Calculated properties

crystal  symmetry  theory  result  lab value
TaPd5Pt6  Immm  r2SCAN  density of states at the Fermi energy 1.05 per eV per atom  -
Rh₃HfSc₂  No. 123  r2SCAN  interband contribution to ε2 at 0.5 eV 58; interband contribution to ε2 at 0.75 eV 27; interband contribution to ε2 at 1 eV 16; interband contribution to ε2 at 1.25 eV 16; interband contribution to ε2 at 1.5 eV 15; interband contribution to ε2 at 2 eV 9.5  -
PtPd₂Se₄  No. 74  r2SCAN  reflectivity at 450 nm 44 %; reflectivity at 550 nm 56 %; reflectivity at 633 nm 56 %; reflectivity at 650 nm 56 %  -
Al₅Pd  No. 140  r2SCAN  modulus of rigidity (G) 53.8 GPa; modulus of elasticity in tension 137 GPa; Poisson's ratio (μ) 0.27; theoretical density 3.98 g/cm³; bulk modulus 101 GPa; AU 0.33  -
Co₂As₂O₅  No. 2  r2SCAN+U  heat of formation -1.3 eV per atom  -
ZnPd₁₄Hf  No. 123  r2SCAN  density of states at the Fermi energy 0.88 per eV per atom  -
MgLi₂GeSe₄  No. 31  r2SCAN shifted to the HSE06 gap  a-axis refractive index at 589 nm 2.34; refractive index nb at 589 nm 2.34; n (E ∥ c, λ = 589 nm) 2.35  -
Cu₂SrGe₂  No. 129  r2SCAN  width of the energy range where the principal components of Re ε differ in sign 0.00 eV; mean ε2 over 800–2500 nm (interband only, no Drude term) 25  -
SnFe₅  No. 12  r2SCAN  Sn-site Vzz -2.23 ×10²¹ V/m²; electric field gradient asymmetry η at the tin nucleus 0.29  -
ordered MoTe₀.₅Se₁.₅  No. 187  r2SCAN+rVV10  incompressibility 48 GPa  -
LiTaO3  C2/m  HSE06  calculated Eg^dir 5.24 eV; calculated band gap including spin-orbit coupling 5.16 eV; calculated spin-orbit-corrected direct band-gap energy 5.22 eV  LiTaO3 (R3c): smallest direct gap 4.9 eV (298 K), band gap 4.7 eV
ZrPbTl₂Se₄  No. 15  r2SCAN+rVV10  Tl-site Vzz -5.31 ×10²¹ V/m²; electric field gradient asymmetry η at the thallium nucleus 0.89; Pb-site Vzz 2.98 ×10²¹ V/m²; electric field gradient asymmetry η at the lead nucleus 0.92; Zr-site Vzz 0.65 ×10²¹ V/m²; electric field gradient asymmetry η at the zirconium nucleus 0.76  -
K₂MnCl₆ (potassium hexachloromanganate(IV))  No. 225  r2SCAN+U  maximum spin moment within an atomic sphere 3.16 μB  -
PaMn₂Na₃Te₆  No. 12  r2SCAN+rVV10  b-axis hole mass mh,b 0.78 m_0; hole effective mass at 10° from [101] 0.88 m_0; hole effective mass at 14° from [101̄] 6.3 m_0  -
Sr2Pd3ZnAs4  P-4m2  r2SCAN  ħω_p (intraband, unscreened) 3.75 eV; smallest eigenvalue of the unscreened plasma frequency tensor 2.32 eV; lowest bulk plasmon energy 13.73 eV; −ε′/ε″ (633 nm) 0.38; αs (opaque sample) 45 %; daylight transmittance of a 10 nm film 54 %  -
C₇H₇I₂N  No. 60  r2SCAN+rVV10  N-site Vzz -9.42 ×10²¹ V/m²; electric field gradient asymmetry η at the nitrogen nucleus 0.07; unsigned quadrupole coupling constant (QCC) of N 4.65 MHz; highest NQR transition frequency for N 3.57 MHz; I-site Vzz 107 ×10²¹ V/m²; electric field gradient asymmetry η at the iodine nucleus 0.13  -
Sr3CaCu  P21/m  r2SCAN  magnetic moment 0.1 μ_B/atom  -
K2HfF6  C2/c  r2SCAN  K-site Vzz -1.21 ×10²¹ V/m²; electric field gradient asymmetry η at the potassium nucleus 0.09; unsigned quadrupole coupling constant (QCC) of K 1.77 MHz; highest NQR transition frequency for K 0.885 MHz; Hf-site Vzz 23.6 ×10²¹ V/m²; electric field gradient asymmetry η at the hafnium nucleus 0.92  -
LaYRu  P21/c  r2SCAN  real relative permittivity (n² − k²) at 633 nm 3.6; dielectric loss factor ε″ at 633 nm wavelength 19  -
AgVO₃ (silver vanadium trioxide)  No. 63  r2SCAN + SOC  r2SCAN gap with SOC 1.14 eV  -
AuPSe₄  No. 2  r2SCAN+rVV10  heat of formation -0.1 eV per atom  -
Li2Cu2PaTe4  C2/m  r2SCAN+rVV10  m*_DOS,h 1.6 m_0; 300 K effective density of valence-band states NV 4.9e+19 cm⁻³; energy separation to the next valence band of the same spin 0.30 eV  -
SrPd2In  R-3m  r2SCAN  Sr-site Vzz -7.35 ×10²¹ V/m²; electric field gradient asymmetry η at the strontium nucleus 0.00; unsigned quadrupole coupling constant (QCC) of Sr 54.2 MHz; highest NQR transition frequency for Sr 9.04 MHz; Pd-site Vzz 8.25 ×10²¹ V/m²; electric field gradient asymmetry η at the palladium nucleus 0.00  -
SnAg₂SrSi  No. 107  r2SCAN  mean ε2 over 800–2500 nm (interband only, no Drude term) 15  -